We ran DFT (PBEsol) on B diffusion along the coincidence interface of Cu(111) with Ru(0001) (matched at 13:12 surface cells, rotated by 16.1°, Ru strained by -2.7% and -2.7%) (remark: the same calculation in r2SCAN missed its lab check; an idealized interface) and found that its substitutional boron energy relative to the most stable boron state there is 0.29 eV and its energy difference between interstitial B and the most stable state of B there is 0.00 eV.